DFT results

| Crystal | Theory | Remark | Result |
|---|---|---|---|
| ligand-exchange pathway from PtF6 + GeH4 to PtHF5 + GeH3F in the gas phase | ωB97X-D3(BJ) | a species has a lower, rearranged form | r(Pt–H) for the bond formed in the first product 1.54 Å; Mayer bond order of the new Pt-H bond in the first product 0.87; q_Pt (Hirshfeld, product 1) 0.90 e |
| gas-phase ligand exchange PtH(CH3)2Cp + AlH3 → PtH2(CH3)Cp + AlH2(CH3) | ωB97X-D3(BJ) | - | r(Pt–H) for the bond formed in the first product 1.54 Å; Mayer bond order of the new Pt-H bond in the first product 0.88; q_Pt (Hirshfeld, product 1) 0.34 e; interatomic distance R(Al-C) of the newly created bond in the second product 1.95 Å; Al–C Mayer bond order in the second product (new bond) 1.07; Hirshfeld charge at the Al center of the second product 0.52 e |